Simulation summary

[PBEsol on HSE06 geometries] ferroelectric orthorhombic HfO2, scandium–vacancy defect pair (Sc(Hf)–Va(O)), charge +2, spin 1/2, on the O site with 3 Hf at a mean 2.10 Å, about C1 symmetry, nucleus: Sc with 6 O at 2.05 to 2.26 Å, part of the defect, 2.26 Å from the atom with the most spin (remark: transition-metal guests' couplings missed their lab check; the electron may be partly the host's own): scandium-45 isotropic hyperfine constant = -6.13 MHz, axial ⁴⁵Sc HFC parameter b (A_∥ = A_iso + 2b) = 1.04 MHz